freestanding (001)-oriented film of θ-phase Al2O3 (C2/m, 6 cation layers thick), 11.8 x 2.9 x 5.6 Å reference cell for hkl, uncovered surfaces by one-shot HSE06 on r2SCAN+rVV10 orbitals and geometries (remark: not checked against measurements) -> energy of the crystal that it was cut from relative to the bulk α (corundum, R-3c) phase 45.1 meV per cation